First-principles data

crystal & case & functional & remark & result \\
\hline
SiO$_2$/Si(110) (model 2) & Si atom (bonded to 4 O at 1.60 to 1.63 Å; 4.6 Å into the amorphous SiO2 from the interface) in a stack & r²SCAN ΔSCF on HSE06 geometries & atoms' shifts narrowly missed their lab check; one small model of the interface; the frozen core made Si's shifts 12% too large in test molecules; includes this model's interface dipole & Si 2p chemical shift from the average binding energy in the bulk-like region of the elemental Si 3.93 eV \\
low quartz (silicon dioxide) & N$_\text{O}$-S$_\text{O}$ associate, charge -1, atom: Si with 1 N at 1.61 Å, 2 O at 1.65 to 1.66 Å and 1 S at 2.14 Å, 1.6 Å from the defect & PBEsol ΔSCF on r²SCAN geometries & such values missed their lab check; the frozen core may make Si's shifts 10 to 20% too large & Si 2p BE shift vs. pristine crystal -2.54 eV \\